DFT results

- (1 0 0)-oriented PtSbSe surface (#198): RPBE (remark: on (100), C next to Pt, H to Se) DFT-RPBE energy of side-by-side CH₄ dissociation products 1.66 eV